Crystal & Space group & Functional & Result \\
\hline
Hg5SSeTe3 & R3m & PET-OMAD-S (machine-learned potential) & C44 10.09 GPa; Poisson's ratio (Voigt–Reuss–Hill average) 0.373; longitudinal wave speed cL in a polycrystal 2.770 km s⁻¹; isotropic aggregate VS 1.244 km s⁻¹; elastic-constant Debye temperature TD 132.2 K \\
tetragonal SnFe₂Ti & P4/mmm & DFT-PBEsol & C44 117.3 GPa; Poisson's ratio (Voigt–Reuss–Hill average) 0.266; longitudinal wave speed cL in a polycrystal 6.348 km s⁻¹; isotropic aggregate VS 3.586 km s⁻¹; elastic-constant Debye temperature TD 500.9 K \\
tetragonal Cu₅Nb₃Ti₂ & P4/mmm & PET-OMat-S (machine-learned potential) & C44 80.11 GPa; Poisson's ratio (Voigt–Reuss–Hill average) 0.381 \\
CdHg2Zn2S5 & R3m & PET-OMAD-S (machine-learned potential) & C44 17.92 GPa; Poisson's ratio (Voigt–Reuss–Hill average) 0.356; longitudinal wave speed cL in a polycrystal 3.909 km s⁻¹; isotropic aggregate VS 1.847 km s⁻¹; elastic-constant Debye temperature TD 218.7 K \\